Zn3Al (P-6m2)
functional: MACE-MPA-0 (machine-learned potential)
formation energy per atom: 0.03 eV per atom

CsPbSb (P63mc)
functional: LAK
formation energy per atom: -0.47 eV per atom

Sc2TiB6 (P6/mmm)
functional: r2SCAN+rVV10
formation energy per atom: -0.97 eV per atom

AgZrRuRh (F-43m)
functional: hybrid DFT (HSE06)
formation energy per atom: -0.22 eV per atom

Ir2NiAgAl4 (Cmmm)
functional: DFT (r2SCAN)
formation energy per atom: -0.66 eV per atom

CsBaHgSb (F-43m)
functional: DFT (r2SCAN)
formation energy per atom: -0.73 eV per atom

ZnGeO3 (zinc metagermanate) (P-1)
functional: DFT-PBEsol
formation energy per atom: -1.54 eV per atom

Ti3Ta2NbMo3Al3 (Cmm2)
functional: DFT (r2SCAN)
formation energy per atom: -0.31 eV per atom